Simulation summary

When Fr2SbAs2 (C2/m, #12) is calculated with LAK (remark: doubtful: it includes the strain energy of another functional's geometry), the mixing enthalpy with respect to Fmmm Fr2Sb3 and Fmmm Fr2As3 is 18.88 meV atom⁻¹. We ran optB88-vdW on the KHO (010) surface (P21/c, #14) (3.9 Å film) and found that its calculated E_g is 3.66 eV. We ran r2SCAN+D3(BJ) on germanium at the aluminum position in Al2O3 (aluminum(III) oxide) (Pbcn, #60) (1 in 16) (remark: doubtful: the cell isn't fully relaxed) and found that its total magnetization of the cell is 1 μB and its largest atomic spin magnetic moment is 0.248 μB. We ran DFT (PBEsol) on a neutral Si vacancy (next to 8 Ni and 1 Pt) in PtNi3Si2 (P4mm) (24-atom cell, from the pure elements) and found that its formation energy E_f is 3.41 eV. We ran DFT (PBEsol) on the Y5P4Sb (11-20) surface (R-3m, #166) (4.0 Å film) and found that its calculated minimum vertical band gap is 0.817 eV. We ran BLYP+D3(BJ) on the (11-20) surface of CaZnSbH (R3m) (4.3 Å film) and found that its EA is 2.18 eV. We ran DFT-LDA on the (11-20) surface of FePd3 (R-3m) (8.2 Å film) and found that its D(E) averaged from about 0.2 eV below to about 0.2 eV above E_F is 1.071 states/eV per atom, its spin polarization around the Fermi energy is -32.34 % and its largest atomic spin magnetic moment is 3.248 μB. We ran DFT (PBEsol) on MnCr2TaO8 (Cmmm, #65) (remark: not the ground state) and found that its longitudinal sound speed in the polycrystalline material is 7.533 km s⁻¹, its polycrystalline transverse sound velocity is 3.997 km s⁻¹ and its Debye temperature (elastic) is 617.6 K. We ran DFT (PBEsol) on the ZrPdSn (100) surface (Pnma, #62) (13.0 Å film) and found that its mean nearest-neighbor separation is 2.724 Å, its film thickness (nucleus to nucleus) is 12.06 Å and its separation of the closest pair of atoms is 2.619 Å. We ran rev-vdW-DF2 on BaAuSbSe3 (P21/m, #11) (remark: doubtful: it includes the strain energy of another functional's geometry) and found that its enthalpy of formation is -0.78 eV/atom. We ran HSE06 hybrid DFT on the Pd3CuIn2 (110) surface (P4/mmm, #123) (6.9 Å film) and found that its vacuum work function is 4.61 eV. When a neutral vacancy on the bismuth sublattice (site 1 of 2) in Ni2InBi (P-6m2, #187) (36-atom cell, from the pure elements) is calculated with PET-OMAD-S (machine-learned potential), the formation energy E_f is 2.05 eV. We ran GFN1-xTB (tight binding) on AgAuCu4I4Br4 (Imm2, #44) and found that its longitudinal sound speed in the polycrystalline material is 2.532 km s⁻¹, its polycrystalline transverse sound velocity is 1.223 km s⁻¹ and its Debye temperature (elastic) is 129.8 K. We ran HSE06 hybrid DFT on a (10-10)-cut slab of Ca3PtAl3Sn2 (about 12 Å thick (on the ordered crystal's own axes), with Li for the outermost Ca) and found that its D(E) averaged from about 0.2 eV below to about 0.2 eV above E_F is 0.374 states/eV per atom. We ran r2SCAN+D3(BJ) on the CsRbHCl (11-20) surface (R3m, #160) (9.1 Å film) (remark: doubtful: it includes the strain energy of another functional's geometry) and found that its surface energy σ is 0.27 J m⁻². We ran rev-vdW-DF2 on Ga2AlInTe2S2 (Cm) and found that its electron effective mass is 0.15 m0. When Pd4CrCu11 (Ama2, #40) (far pair) is calculated with SevenNet-l3i5 (machine-learned potential), the binding energy E_b of the defect pair (negative for attraction) is 0.065 eV. When Mn7CdO12 (Im-3, #204) is calculated with r2SCAN meta-GGA, the D(E) averaged from about 0.4 eV below to about 0.4 eV above E_F is 0.150 states/eV per atom, the spin polarization around the Fermi energy is 99.89 % and the largest atomic spin magnetic moment is 3.547 μB. We ran PET-OMat-S (machine-learned potential) on AuCu3 (Pmmm, #47) and found that its polycrystalline shear modulus in the Voigt-Reuss-Hill approximation is 35.93 GPa, its Hill Young's modulus E_H is 99.34 GPa, its Hill-averaged Poisson ratio is 0.383, its longitudinal sound speed in the polycrystalline material is 3.967 km s⁻¹, its polycrystalline transverse sound velocity is 1.731 km s⁻¹ and its Debye temperature (elastic) is 244.9 K. In experiments on AuCu3 (phase not stated), the Debye temperature is 285 K (calorimetric, limit T to 0 K). In experiments on AuCu3 (fcc, Fm-3m), the Young's modulus is 114.74 GPa (polycrystal). When AcBr2I (Cmcm, #63) is calculated with r2SCAN+SOC, the calculated minimum vertical band gap is 3.337 eV. When a (001) film of Sc6Ag5Sn (about 7 Å thick ({110} on the underlying cubic axes), with Mg for the outermost Ag) is calculated with HSE06 hybrid DFT, the D(E) averaged from about 0.2 eV below to about 0.2 eV above E_F is 0.921 states/eV per atom. When LaZn2Al2 (I4/mmm, #139) is calculated with HSE06 hybrid DFT, the D(E) averaged from about 0.4 eV below to about 0.4 eV above E_F is 0.244 states/eV per atom. We ran HSEsol on purple plague (gold dialuminide) and found that its D(E) averaged from about 0.4 eV below to about 0.4 eV above E_F is 0.264 states/eV per atom. When a neutral Sn vacancy (site 1 of 2) in SnGe3 (C2) (36-atom cell) is calculated with SCAN, the D(E) averaged from about 0.4 eV below to about 0.4 eV above E_F is 0.225 states/eV per atom. We ran DFT (PBEsol) on GaSb (gallium(III) antimonide) (P42/mnm, #136) and found that its cell volume per atom is 30.2 Å³/atom. When the CeCoSb2 (100) surface (P4/nmm, #129) (6.5 Å film) is calculated with PBEsol+SOC, the D(E) averaged from about 0.2 eV below to about 0.2 eV above E_F is 1.965 states/eV per atom, the largest atomic spin magnetic moment is 0.486 μB and the largest single-atom μ_orb (magnitude) is 0.618 μB. We ran TM on Cr3Ru (P4/mmm, #123) (remark: doubtful) and found that its D(E) averaged from about 0.2 eV below to about 0.2 eV above E_F is 0.831 states/eV per atom, its ⟨v_F⟩ is 2.909 10⁵ m/s, its spin polarization around the Fermi energy is 51.51 % and its largest atomic spin magnetic moment is 1.690 μB. When a freestanding sheet of Sn2PtS6 (C2/m, #12) (2 layers) is calculated with r2SCAN+D3(BJ)+SOC, the IP is 6.60 eV. When gallium at the silicon position (site 3 of 8) in Si8CGe7 (Pm, #6) (1 in 16) is calculated with MACE-MPA-0 (machine-learned potential), the substitution energy E_sub is 0.21 eV. We ran r2SCAN meta-GGA on InGa7P7As (Cm, #8) and found that its a is 7.821 Å, its cell length b is 15.65 Å and its length of lattice vector c is 5.535 Å. We ran DFT-LDA on oxygen at the sulfur position (site 2 of 2) in Y4GaAsS2 (P2/m, #10) (1 in 8) (remark: doubtful: it includes the strain energy of another functional's geometry) and found that its substitution energy E_sub is -0.57 eV. When Bi substituting for Sn in chalcopyrite CdSnAs2 (I-42d) (1 in 8) is calculated with r2SCAN meta-GGA, the substitution energy E_sub is 1.15 eV.